DFT results

| formula | space group | system | theory | DOS within ~0.2 eV of EF [states/eV per atom] | Fermi velocity averaged over the Fermi surface [10⁵ m/s] |
|---|---|---|---|---|---|
| Zr2GaB | R-3m | biaxially strained by +1% in the (11-20) plane | DFT (LDA) | 0.528 | 4.174 |